Calculated properties

| crystal | symmetry | system | method | result |
|---|---|---|---|---|
| Co5Ti | Cm | (010)-plane biaxial strain: -0.75% | MACE-MPA-0 (machine-learned potential) | elastic strain energy 1.188 meV per atom; average in-plane stress (tensile positive) -2.126 GPa |
| Pt2LaSrP2 | P-3m1 | (0001)-plane biaxial strain: +2% | PET-OMat-S (machine-learned potential) | elastic strain energy 10.88 meV per atom; average in-plane stress (tensile positive) 3.922 GPa |
| nickelphosphide (Ni3P) | - | under uniaxial strain of -2.4% in the [001] direction | MACE-MPA-0 (machine-learned potential) | elastic strain energy 3.162 meV per atom; stress along the uniaxial loading direction (positive for tension) -3.921 GPa |
| Pd4YCaSi2P2 | P4mm | ε = +3% along [110], all other strain components zero | PET-OMat-S (machine-learned potential) | elastic strain energy 6.358 meV per atom; stress along the uniaxial loading direction (positive for tension) 3.752 GPa |